We ran HSE06-D3(BJ)//r2SCAN+rVV10 on the reaction In(NMe2)* + F* + Ga(NMe2)3(g) → In(NMe2)2* + GaF(NMe2)2(g) at a top In atom (originally bonded to 3 O and 3 F) on surface-fluorinated bixbyite In₂O₃(111) (F coverage: 3.4 atoms/nm²) (cell area 1.78 nm²) (remark: not checked against measurements; a state may be metastable) and found that its reaction energy for uptake of the ligand is 0.34 eV.
When a Hf atom (in C6H16HfN2; bonded to 2 N, and to 3 O of the surface) of the adsorbed product of the step O-H* + O-Hf(NEtMe)3* → (O)2Hf(NEtMe)2* + HNEtMe (earlier: Hf(NEtMe)4 binds at O-H and loses NEtMe as HNEtMe) on hydroxylated α-Al₂O₃(0001) surface with 15.3 bridging OH groups per nm² (adsorbed at an areal density of 0.73/nm²) is calculated with r2SCAN on r2SCAN+rVV10 geometries (remark: the product may have lower forms), the initial-state Bader charge of Hf (no core hole) is 2.51 e, the final-state partial charge on Hf from Bader analysis, including the charge of the core hole is 2.60 e and the number of electrons gained by the adsorbate on core-hole formation from Bader analysis, which overestimates the charge transfer is 0.46.
When substitutional vanadium on the hafnium site in monoclinic HfO₂ (charge +1, atom: O with 1 V at 1.76 Å and 2 Hf at 2.23 to 2.27 Å, 1.8 Å from the defect) is calculated with DFT (r2SCAN), the ground-state partial charge on oxygen from Bader analysis is -1.08 e and the defect-induced change in the Bader charge on oxygen is 0.21 e.
When P21/c ZrO₂ co-doped with 6.25% Y on the cation sublattice and 3.12% F on the anion sublattice (σ = 0, single SQS configuration, Zr₃₀Y₂O₆₂F₂) is calculated with r2SCAN+rVV10, the Bader charge of Y (average) is 2.25 e, the Bader charge of Zr (average) is 2.68 e, the Bader charge of O (average) is -1.34 e and the Bader charge of F (average) is -0.81 e.
When a Ga atom (bonded to 4 O; 3.77 Å from the defect) at an O vacancy (charge +2; the missing O was bonded to 1 Ga and 3 Zn; nearest metals Zn at 1.8 Å, Ga at 2.0 Å, Zn at 2.8 Å, Zn at 2.8 Å and In at 3.5 Å) in low-density a-InGaZnO₄ (ρ = 5.24 g/cm³) is calculated with DFT (r2SCAN) (remark: such values missed their lab check; a learned potential made the glass; includes a lasting rearrangement of the glass), the C_Q(⁷¹Ga) is -17.3 MHz and the ηQ is 0.23.
When the reaction SiCl3I* → SiCl2I* + Cl* on Si-terminated PtSi(011) (axes b < a < c) is calculated with rev-vdW-DF2 (remark: this method missed its lab check; further bonds break past the saddle), the forward activation barrier from the adsorbed reactant is 0.38 eV and the transition-state level on the energy profile, with the gas-phase reactant as zero is -0.10 eV.
We ran ωB97X-D3(BJ) on gaseous Ni(CO)2(N2)⁺ (doublet, cation of: dicarbonyl(dinitrogen)nickel) and found that its nickel–carbon distance (centre to ligand) is 1.955 Å, its nickel–nitrogen distance (centre to ligand) is 2.061 Å, its θ(C–Ni–C) is 161 ° and its angle subtended at Ni by C and N is 99 °.
We ran DFT-PBEsol on Zr-substituted anatase TiO₂ (5 Zr on Ti sites per 8 formula units) (single SQS, zero stress, space group P2, ideal anatase axes with a ≤ b) (remark: the same calculation in PBEsol on the r2SCAN+rVV10 structure missed its lab check) and found that its optical dielectric constant along the a axis is 5.33, its clamped-ion permittivity along the b axis is 5.33 and its high-frequency relative permittivity parallel to the c axis is 4.93.
When the gas-phase dissociation SeH(NHMe)⁺ → Se(NHMe) + H⁺ is calculated with ωB97M-V//ωB97X-D3(BJ) (remark: not checked against measurements), the E_diss at 0 K is 8.18 eV.
We ran r2SCAN+rVV10 on Ca_In in ZB InP and found that its number of singly occupied orbitals in the 0 charge state is 1, its number of singly occupied orbitals in the -1 charge state is 0.0 and its μ_Ca in the PAW sphere at defect charge state q = 0 is 0.03 μ_B.
We ran transition-state theory on HSE06-D3(BJ)//r2SCAN+rVV10 on the etch step (*O)2(*SiH)SiF + HF(g) + H2O(g) → (*O)2SiF2 + *SiH2 + H2O(g) (HF breaking the Si-Si dimer bond, with H2O as the proton's relay; O inserted in two of its back bonds) on mono-H-terminated Si(100)-(2×1) (one H bonded to each dimer atom) (cell area 1.18 nm²) (remark: r2SCAN+rVV10 missed its lab check on barriers) and found that its log10(k/s⁻¹) from the adsorbed state at 25 °C is -9.1, its log10(k/s⁻¹) from the adsorbed state at 250 °C is -0.7 and its log10(k/s⁻¹) from the adsorbed state at 600 °C is 3.7.
We ran harmonic transition-state theory on RPBE//rev-vdW-DF2 on SiHCl₃(ads) → SiHCl₂(ads) + Cl(ads) on the Ni(111) surface (remark: it probably has a faster way to split; the saddle is mainly another motion than the bond's breaking) and found that its base-10 logarithm of the per-site reverse rate constant in s⁻¹ at 300 °C and unit coverages is -1.1 and its log10 of the fraction of gas-phase collisions with the surface that lead to reaction at 300 °C is -13.8.
When the aqueous cleavage of the Ge-O bond of Ge(OH)3-OSiH3 (a cluster model of SiGe's oxide) by H2O2 (keeping its O-O bond) (3 further explicit waters, etchant at 1 mol/L, associative path) is calculated with DLPNO-CCSD(T)/CBS//B3LYP-D4 plus ωB97M-V/SMD solvation (remark: this method missed its lab check), the Gibbs free energy barrier at 25 °C (largest rise from the reactants or any preceding minimum) is 87.7 kJ/mol and the decadic logarithm of the Eyring–Polanyi rate per bond in s⁻¹ at 25 °C with etchant at 1 mol dm⁻³ is -2.6.
When a single Rh adatom on bare C54-TiSi2(001) is calculated with r2SCAN+rVV10 (remark: the thin slab distorts; the surface is metastable, as it has a lower form), the shortest distance to an Si atom at the transition state of the lowest-barrier hop is 2.17 Å, the Δz from the clean surface's topmost atom, at the saddle point of the hop with the lowest activation energy is 1.42 Å, the net atomic charge from Bader analysis at the saddle of the easiest hop is -1.06 e and the absolute Hirshfeld spin moment of the adatom at the saddle point of the easiest hop is 0.00 μ_B.
We ran RPBE on rescaled r2SCAN geometries on a freestanding 0.83 nm (111) film of Cu in Fm-3m, no. 225 (4 ML thick) (remark: not checked against measurements) and found that its excess energy with respect to bulk at 0 K is 0.199 eV per atom and its effective surface energy γ_eff at 0 K (excess energy per nominal area) is 1.09 J/m2.
We ran ωB97M-V/SMD//B3LYP-D4 on splitting of Si(CH₃)₂(OH)–OH (a cluster mimicking low-k organosilica) at the Si–O bond by HF₂⁻ under aqueous conditions (with 3 extra explicit water molecules and 1 M etchant, via an associative route other than the lowest route identified) (remark: this method missed its lab check) and found that its Gibbs free energy barrier at 25 °C (largest rise from the reactants or any preceding minimum) is 63.8 kJ/mol.
We ran DFT-PBEsol on wurtzite GaN with B on 6.25% of the cation sites (stress-free, one quasi-random Ga45B3N48 cell, uniform polarization reversal through the layered hexagonal structure) and found that its c-axis spontaneous polarization, half the polarization change on switching is 137.2 μC/cm2.
We ran r2SCAN+rVV10 on Ga-doped tetragonal (P42/nmc) ZrO₂ with Ga on 12.5% of cation sites and compensating vacancies on 3.12% of O sites (Zr₂₈Ga₄O₆₂ SQS supercell, one configuration, matched to the polar phase's (111) plane at +2% biaxial strain, own lowest-energy orientation) (remark: the tetragonal cell is distorted, and is tetragonal only on average) and found that its mean Z* of Ga is 3.33 e, its mean Z* of Zr is 5.30 e and its mean Z* of O is -2.61 e.
When perovskite SrTiO3 with 2 Nb for Ti and 1 Sr vacancy in 8 formula units (lowest arrangement found, stress-free, space group P2, pseudocubic axes a ≤ b ≤ c) is calculated with DFT-PBEsol (remark: the same calculation in r2SCAN+rVV10 missed its lab check; the cell is polar, so this may be a frozen ferroelectric's response; omits the quantum motion that keeps real SrTiO3 non-polar), the soft-mode frequency ωs in the a direction is 46 cm^-1, the soft-mode frequency (E ∥ b) is 46 cm^-1, the soft-mode wavenumber along c is 128 cm^-1, the fraction of the a-axis ionic permittivity due to the soft mode is 0.11, the fractional soft-mode contribution to ε_ion along b is 0.47 and the soft-mode fraction of the ionic dielectric constant along c is 0.11.
We ran hybrid DFT (HSE06) on interstitial H near the SiO₂/4H-SiC interfaces on both polar faces (4.7 Å into the 4H-SiC from interface 2, the C face, (000-1), of 4H-SiC against SiO2, bonded to 1 C + 1 Si at charge +1, bonded to 3 Si at charge -1) (remark: one site in one model; shallow levels aren't counted) and found that its favoured charge state with the Fermi energy at the 4H-SiC VBM is 1 e and its defect charge state with the Fermi level at the conduction band edge of 4H-SiC is -1 e.
We ran ωB97M-V//ωB97X-D3(BJ) on the reaction InCl₂(OH)(g) + e⁻ → InCl(OH)⁺(g) + Cl(g) + 2e⁻ (remark: not checked against measurements) and found that its thermochemical threshold at 0 K is 11.64 eV.
We ran rev-vdW-DF2 on Rh(111) with adsorbed HBr and no other surface species or termination layer (coverage 1.01 per nm², reacted: split into Br (on Rh) and H (on Rh), 1 Br-H bond opened) (remark: the same calculation in r2SCAN+rVV10 missed its lab check; other products may be lower) and found that its energy of reactive adsorption from the gas phase, negative for exothermic adsorption is -2.23 eV.
We ran B2GP-PLYP-D3(BJ)//ωB97X-D3(BJ) on the gas-phase ion-pair formation e⁻ + ZnEt(OSiH3) → ZnEt⁺ + SiH3O⁻ + e⁻ (remark: not checked against measurements) and found that its thermochemical threshold at 0 K is 8.41 eV.
When the reaction BuCCH → C6H10(HO)* (in which the surface's Si-O bond parts, with what it took from the surface in brackets; BuCCH = 1-hexyne) on amorphous SiO2 with 4.1 OH per nm² (1.45 nm² cell, gas at 10 Pa) is calculated with transition-state theory on HSE06-D3(BJ)//r2SCAN+rVV10 (remark: r2SCAN+rVV10 missed its lab check on sticking probabilities; one patch of a glass that a learned potential made; the slab has a lower form; with estimated vibrations), the common logarithm of the net per-site reaction rate in s⁻¹ at 150 °C, competition from other reactions ignored is -18.9, the common logarithm of the net per-site reaction rate in s⁻¹ at 250 °C, competition from other reactions ignored is -15.6, the common logarithm of the net per-site reaction rate in s⁻¹ at 350 °C, competition from other reactions ignored is -13.3 and the common logarithm of the net per-site reaction rate in s⁻¹ at 450 °C, competition from other reactions ignored is -11.6.
When the reaction Mo(CO)6 → MoC6O6(NH2)* (in which the surface's Si-N bond parts, with what it took from the surface in brackets) at a full inhibitor layer of butylamine (bound by BuNH2 → C4H11N*; 1.7 per nm²), less one molecule per cell, on amorphous Si₃N₄ film surface with NH₂ and NH site densities of 4.3 and 4.3 nm⁻², respectively (supercell area of 1.16 nm²) is calculated with rev-vdW-DF2//r2SCAN+rVV10 (remark: not checked against measurements; its edge-sharing tetrahedra may be unusually reactive; one patch of a glass that a learned potential made; the slab has a lower form), the transition-state level, with the zero of energy at the separated reactants is 0.63 eV, the surface reaction barrier starting from the adsorbed state is 1.11 eV, the change in transition-state energy on inhibition, inhibited minus uninhibited, most favourable site on each surface is -0.41 eV and the adsorbed-product state energy with respect to the isolated reactants is -0.67 eV.
When rutile TiO2 with 1 Sc for Ti and 1 interstitial H in 8 formula units (lowest arrangement found, stress-free, space group P1, the ideal rutile cell's axes a ≤ b, single domain at 0 K and fixed strain) is calculated with r2SCAN+rVV10 with PBEsol's Born charges and ε∞ (remark: this method missed its lab check; undoped rutile TiO2 comes out much too soft), the smallest eigenvalue of the static dielectric tensor is 54.4, the middle eigenvalue of the static dielectric tensor is 85.0 and the maximum static dielectric eigenvalue ε_max is 118.
When a free-standing (-111) film of 6 cation layers cut from monoclinic (P21/c) Hf0.5Zr0.5O2 (Hf and Zr in alternate planes, bare, doped with 1 Sr for Hf and 1 O vacancy per 44 Å² cell, dopants in the second cation layer) is calculated with r2SCAN+rVV10 (remark: this method missed its lab check; includes a move of the O vacancy to the surface), the segregation energy from the film's middle (negative if favorable) is -0.794 eV per Sr.
We ran ωB97M-V/SMD//B3LYP-D4 with 12 explicit outer waters on the aqueous equilibrium [B(OH)4]⁻ + H3PO4 ⇌ [B(HPO4)(OH)2]⁻ + 2 H2O (ligand, in any protonation state: phosphate) (remark: not checked against measurements, and ωB97M-V/SMD's mean absolute error on binding constants is 1.8 log units) and found that its log_10 K (25 °C) is 5.6 and its standard-state reaction Gibbs free energy (25 °C) is -31.7 kJ/mol.
When the reaction Ru(EtCp)2 → C14H17Ru* + H* (by C-H scission, on the surface's metal atoms; Ru(EtCp)2 = bis(ethylcyclopentadienyl)ruthenium) at a full inhibitor layer of pivalic acid (bound by tBuCOOH → C5H9O2* + ½ H2; 3.9 per nm²) on clean (100) surface of TiN (1.78 nm² slab cell, gas phase at 10 Pa) is calculated with transition-state theory on r2SCAN+rVV10 (remark: not checked against measurements; from a constrained structure, not a true saddle; the reference layer relaxed to a lower form; with estimated vibrations), the log10 of the probability of reaction per gas-surface collision at 250 °C is -28.6.
We ran HSE06 on r2SCAN geometries on a single K atom inserted into an amorphous SiN:H network with 20 at.% H (defect charge +1, EF at mid-gap, mean over cells (lowest-energy site in each)) (remark: not checked against measurements; the glass is a bond-switching model; the guest binds to a flaw of the glass in some cells) and found that its dissolution energy with respect to a free K atom is -1.94 eV.
When gaseous Mo(NtBu)2Me (name: bis(tert-butylimido)(methyl)molybdenum) is calculated with ωB97M-V//ωB97X-D3(BJ) (remark: not checked against measurements), the vertical ionization potential is 6.94 eV, the adiabatic IP is 6.57 eV and the vertical electron affinity is 0.90 eV.
When the gas-phase dissociative ionization e⁻ + SiCl3(NH2) → SiCl2(NH2) + Cl⁺ + 2 e⁻ is calculated with ωB97M-V//ωB97X-D3(BJ) (remark: not checked against measurements), the thermochemical threshold at 0 K is 17.82 eV.